Calculations on the dissociation of adsorbed CFC(O)O into adsorbed CC(O)O and F on Ru(0001) with RPBE//rev-vdW-DF2 (remark: not checked against measurements) yield a ΔEr (each adsorbed species calculated separately) of -0.92 eV. Calculations on the dissociation of adsorbed SiHBr3 into adsorbed SiHBr2 and Br on Mo(110) with rev-vdW-DF2 (remark: not checked against measurements) yield a ΔEr (each adsorbed species calculated separately) of -2.63 eV.